{"formula": "BiSbSeTe2", "sg": "C2/m", "case": "sheet, 1 layer", "xc": "PBE+D3(BJ)", "cleavage energy Ecl [J/m2]": 0.4}
{"formula": "AlGa3BAs5", "sg": "R3m", "xc": "DFT-PBE", "calculated density [g/cc]": 4.675, "average nearest-neighbor distance ⟨dNN⟩ [Å]": 2.379, "average distance from Ga to its 4 nearest neighbors [Å]": 2.466, "average distance from Al to its 4 nearest neighbors [Å]": 2.459}
{"formula": "1T-HfSe2", "sg": "P-3m1", "case": "sheet, 3 layers", "xc": "r2SCAN+rVV10", "CBM depth below vacuum [eV]": 5.1}
{"formula": "ordered W0.5Mo0.5O3", "sg": "Pmn2_1", "case": "2D sheet, 2 layers", "xc": "vdW-DF2", "cleavage energy Ecl [J/m2]": 0.4}
{"formula": "AlInCO", "sg": "P3m1", "xc": "DFT-PBEsol", "cell volume per atom [A^3/atom]": 14}
{"formula": "Al3As2P", "sg": "Cmc2_1", "xc": "PBE+D3", "cell volume per atom [A^3/atom]": 23}
{"formula": "ReSTe", "sg": "I-4m2", "case": "neutral S vacancy defect, 24-atom cell", "xc": "DFT-PBE", "mean outward relaxation of the nearest neighbours around the defect [Å]": -0.026, "maximum atomic displacement in the host lattice [Å]": 0.061}
{"formula": "PTaC2", "sg": "R3m", "case": "(11-20) surface, 6.1 Å film", "xc": "DFT-PBEsol", "remark": "doubtful: the cells may differ in a second way, such as a distortion that only some of them made, so their differences needn't come from the stated change", "average nearest-neighbor distance ⟨dNN⟩ [Å]": 1.870, "shortest interatomic distance [Å]": 1.780}